Calculated properties

* wurtzite CdS: DD-r2SCANH with spin-orbit coupling calculated band-gap energy 2.71 eV; vs observed: band gap 2.4 eV (bulk)
* Ce1 Ge2 Rh1 in #63: PBE calculated band-gap energy 0.00 eV
* Cu1 F6 Ni1 Tl2 in #123: r2SCAN calculated band-gap energy 0.05 eV
* double perovskite Cs₂BiInBr₆: HSE06 calculated band-gap energy 0.72 eV